Computed values

[r²SCAN ΔSCF] TaN(001)/a-HfO₂/TaN(001) MIM structure with 4.8 added oxygen atoms per nm², Hf atom (bonded to 6 O at 1.97 to 2.37 Å and 1 N at 2.19 Å; 2.2 Å from the defect's centre; 2.7 Å into the amorphous HfO2 from the electrode's outer plane) at an O vacancy (2.0 Å into the amorphous HfO2 from the electrode's outer plane) in a stack (remark: atoms' shifts narrowly missed their lab check; one small model of the interface; the stack has a lower, rebuilt form; includes a wider rearrangement of the stack; atoms move off their sites; without the defect, a final state screened by an electron from the metal, up to 1 eV under the poorly screened one; a final state screened by an electron from the metal, up to 1 eV under the poorly screened one; the frozen core made Hf's shifts 21% too large in test molecules): Hf 4f binding energy shift with respect to the same atom without the defect = -0.40 eV
[PBEsol ΔSCF on HSE06 geometries] amorphous SiO₂ with an amorphous HfO₂ overlayer, Hf atom (bonded to 5 O at 1.93 to 2.19 Å and 1 H at 2.32 Å; bonded to the added H; 1.4 Å into the amorphous HfO2 from the interface) at an O vacancy with added H (charge +1; at the interface) in a stack (remark: atoms' shifts narrowly missed their lab check; one small model of the interface; the frozen core made Hf's shifts 21% too large in test molecules): Hf 4f binding energy shift relative to the average inside the defect-free amorphous HfO₂ = 0.22 eV, initial-state (IS) core-level shift ΔEIS of Hf 4f, with the mean binding energy inside the defect-free amorphous HfO₂ taken as zero = 0.07 eV, final-state contribution to the Hf 4f core-level shift relative to the mean line inside defect-free amorphous HfO₂ = 0.15 eV
[PBEsol ΔSCF on HSE06 geometries] amorphous Al₂O₃ with an amorphous HfO₂ overlayer, Hf atom (bonded to 1 H at 1.90 Å and 5 O at 2.04 to 2.16 Å; bonded to the added H; 1.5 Å into the amorphous HfO2 from the interface) at an O vacancy with added H (charge +1; 0.5 Å into the amorphous HfO2 from the interface) in a stack (remark: atoms' shifts narrowly missed their lab check; one small model of the interface; includes a wider rearrangement of the stack; atoms move off their sites; the frozen core made Hf's shifts 21% too large in test molecules): Hf 4f binding energy shift with respect to the same atom without the defect = -0.08 eV, contribution of initial-state effects to the hafnium 4f XPS shift compared with the same atom without the defect = -0.05 eV, contribution of final-state screening to the hafnium 4f XPS shift compared with the same atom without the defect = -0.03 eV
[PBEsol ΔSCF on r²SCAN geometries] Mo(110)/m-HfO₂(010)/Mo(110) (+5.6 O/nm²), Hf atom (bonded to 6 O at 2.03 to 2.29 Å; 2.2 Å from the defect's centre; 3.2 Å into the monoclinic HfO2(010) from the electrode's outer plane) at an O vacancy (4.3 Å into the monoclinic HfO2(010) from the electrode's outer plane) in a stack (remark: atoms' shifts narrowly missed their lab check; one small model of the interface; a lower structure may be missing; the shift's zero is unsure by a few tenths of an eV; the frozen core made Hf's shifts 21% too large in test molecules): Hf 4f XPS chemical shift relative to the average binding energy 3–5.5 Å from the metal electrode in defect-free monoclinic HfO₂(010) = -0.49 eV, initial-state term of ΔEB(Hf 4f) relative to the mean EB at 3–5.5 Å from the metal in defect-free monoclinic HfO₂(010) = -0.20 eV, screening part of the Hf 4f XPS chemical shift, measured from the mean line position 3–5.5 Å away from the metal in (010)-oriented monoclinic HfO₂ with the defect absent = -0.29 eV
[HSE06 ΔSCF on HSE06+D3(BJ) geometries] single-layer WSe₂ with an amorphous HfO₂ overlayer, Hf atom (bonded to 7 O at 1.78 to 2.57 Å; 1.8 Å from the defect's centre; 2.4 Å into the amorphous HfO2 from the interface) at an O dangling bond (backed by one Hf) (charge -1; 1.0 Å into the amorphous HfO2 from the interface) in a stack (remark: atoms' shifts narrowly missed their lab check; one small model of the interface; the frozen core made Hf's shifts 21% too large in test molecules): Hf 4f binding energy shift with respect to the same atom without the defect = -1.34 eV
[LAK ΔSCF on r²SCAN geometries] TiN(001)/m-HfO₂(010)/TiN(001) (+3.7 O/nm²), Hf atom (bonded to 5 O at 1.94 to 2.25 Å and 1 H at 2.21 Å; bonded to the added H; 3.0 Å into the monoclinic HfO2(010) from the electrode's outer plane) at H on O's site (2.0 Å into the monoclinic HfO2(010) from the electrode's outer plane) in a stack (remark: atoms' shifts narrowly missed their lab check; one small model of the interface; a final state screened by an electron from the metal, up to 1 eV under the poorly screened one; the shift's zero is unsure by a few tenths of an eV; the frozen core made Hf's shifts 21% too large in test molecules): Hf 4f XPS chemical shift relative to the average binding energy 3–5.5 Å from the metal electrode in defect-free monoclinic HfO₂(010) = -0.19 eV
[r²SCAN ΔSCF] baddeleyite-type hafnium(IV) oxide, sulfur substitutional on oxygen next to copper at an interstitial site, charge -1, on the O site with 3 Hf at 2.04 to 2.14 Å, atom: Hf with 6 O at 2.13 to 2.36 Å, 1 S at 2.38 Å and 1 Cu at 2.65 Å, 2.2 Å from the defect (remark: such values missed their lab check, which had only other elements; the frozen core may make Hf's shifts 10 to 20% too large): ΔEB(Hf 4f) relative to the perfect crystal = -1.41 eV, initial-state contribution to the Hf 4f core-level shift relative to the perfect crystal = -0.80 eV, core-hole screening component of the hafnium 4f XPS chemical shift vs. the defect-free crystal = -0.61 eV
[HSE06 ΔSCF] orthorhombic Hf₀.₅Zr₀.₅O₂(100)/amorphous SiO₂ stack, Hf atom (bonded to 5 O at 1.97 to 2.09 Å; 3.8 Å from the defect's centre; 1.5 Å into the orthorhombic Hf0.5Zr0.5O2 from the interface) at an O vacancy with added N (charge +5; 1.0 Å into the amorphous SiO2 from the interface) in a stack (remark: atoms' shifts narrowly missed their lab check; one small model of the interface; the alloy is an ordered stand-in; includes a wider rearrangement of the stack; atoms move off their sites; the passivant doesn't stay bonded at the defect; the frozen core made Hf's shifts 21% too large in test molecules): Hf 4f core-level shift from the average line within undefected orthorhombic-phase Hf₀.₅Zr₀.₅O₂ = 1.07 eV
[PBEsol ΔSCF on r²SCAN geometries] wurtzite AlN [P63mc], Hf on Al's site next to O on N's site, charge -2, atom: Hf with 1 O at 2.09 Å and 3 N at 2.12 to 2.15 Å, part of the defect (remark: such values missed their lab check, which had only other elements; the frozen core may make Hf's shifts 10 to 20% too large): ΔEB(Hf 4f) relative to Hf_Al (q = +1) = -2.74 eV
[HSE06 ΔSCF] amorphous In₂O₃ with an amorphous HfO₂ overlayer, Hf atom (bonded to 6 O at 1.94 to 2.45 Å and 1 S at 2.74 Å; bonded to the added S; 3.4 Å into the amorphous HfO2 from the interface) at an O vacancy with added S (charge +2; 2.6 Å into the amorphous HfO2 from the interface) in a stack (remark: atoms' shifts narrowly missed their lab check; one small model of the interface; includes a wider rearrangement of the stack; the frozen core made Hf's shifts 21% too large in test molecules): Hf 4f binding energy shift with respect to the same atom without the defect = 0.01 eV
[r²SCAN ΔSCF on HSE06 geometries] HfO2/SiO2 on Si(110), Hf atom (bonded to 6 O at 1.97 to 2.53 Å; 1.9 Å from the defect's centre; 1.1 Å into the amorphous HfO2 from the SiO2/HfO2 interface nearest the channel's upper face) at an O vacancy (charge 0; 0.9 Å into the amorphous HfO2 from the SiO2/HfO2 interface nearest the channel's upper face) in a stack (remark: atoms' shifts narrowly missed their lab check; one small model of the interface; without the defect, a final state kept from drawing electrons into an empty level; a final state kept from drawing electrons into an empty level; the frozen core made Hf's shifts 21% too large in test molecules): Hf 4f binding energy shift with respect to the same atom without the defect = -0.49 eV
[PBEsol ΔSCF on HSE06 geometries] amorphous HfO2 on amorphous In3GaZn2O8, Hf atom (bonded to 5 O at 1.90 to 2.12 Å; 2.2 Å from the defect's centre; 1.6 Å into the amorphous HfO2 from the interface) at an O vacancy (charge +2; 0.5 Å into the amorphous In3GaZn2O8 from the interface) in a stack (remark: atoms' shifts narrowly missed their lab check; one small model of the interface; includes a wider rearrangement of the stack; the frozen core made Hf's shifts 21% too large in test molecules): Hf 4f binding energy shift relative to the average inside the defect-free amorphous HfO₂ = 0.23 eV, initial-state (IS) core-level shift ΔEIS of Hf 4f, with the mean binding energy inside the defect-free amorphous HfO₂ taken as zero = 0.15 eV, final-state contribution to the Hf 4f core-level shift relative to the mean line inside defect-free amorphous HfO₂ = 0.08 eV
[r²SCAN ΔSCF on HSE06 geometries] HfO₂/Ge(001), Hf atom (bonded to 7 O at 1.97 to 2.82 Å and 1 Cl at 3.03 Å; bonded to the added Cl; 2.0 Å into the amorphous HfO2 from the interface) at a Ge dangling bond (backed by three Ge) with added Cl (charge 0; 0.2 Å into the amorphous HfO2 from the interface) in a stack (remark: atoms' shifts narrowly missed their lab check; one small model of the interface; includes a wider rearrangement of the stack; the frozen core made Hf's shifts 21% too large in test molecules): Hf 4f binding energy shift with respect to the same atom without the defect = 0.12 eV
[r²SCAN ΔSCF] corundum (aluminum(III) oxide), gallium substitutional on aluminum next to a hafnium substitutional on aluminum, charge +1, atom: Hf with 6 O at 1.98 to 2.11 Å, part of the defect (remark: such values missed their lab check, which had only other elements; the frozen core may make Hf's shifts 10 to 20% too large): ΔEB(Hf 4f) relative to Hf_Al (q = +1) = -0.04 eV, Hf 4f BE shift due to initial-state effects, relative to the Hf-on-Al defect at q = +1 = -0.03 eV, final-state screening term in ΔEB(Hf 4f) relative to Hf_Al(q = +1) = -0.01 eV
[PBEsol ΔSCF on HSE06 geometries] orthorhombic Hf0.5Zr0.5O2(100) on amorphous Al2O3, Hf atom (bonded to 6 O at 2.08 to 2.34 Å; 2.1 Å from the defect's centre; 1.1 Å into the orthorhombic Hf0.5Zr0.5O2 from the interface) at an O vacancy (charge -1; spin moment 1 μB; at the interface) in a stack (remark: atoms' shifts narrowly missed their lab check; one small model of the interface; the alloy is an ordered stand-in; the mean of any spin-split line; includes a move of the unpaired electrons, which photoemission may not show; the frozen core made Hf's shifts 21% too large in test molecules): Hf 4f core-level shift from the average line within undefected orthorhombic-phase Hf₀.₅Zr₀.₅O₂ = -0.99 eV
[PBEsol ΔSCF on HSE06+D3(BJ) geometries] amorphous HfO2 on monolayer MoS2, Hf atom (bonded to 6 O at 1.92 to 2.39 Å; 2.5 Å from the defect's centre; 6.1 Å into the amorphous HfO2 from the interface) at an O vacancy (charge +2; 4.2 Å into the amorphous HfO2 from the interface) in a stack (remark: atoms' shifts narrowly missed their lab check; one small model of the interface; the frozen core made Hf's shifts 21% too large in test molecules): Hf 4f binding energy shift with respect to the same atom without the defect = 0.67 eV, contribution of initial-state effects to the hafnium 4f XPS shift compared with the same atom without the defect = 0.73 eV, contribution of final-state screening to the hafnium 4f XPS shift compared with the same atom without the defect = -0.06 eV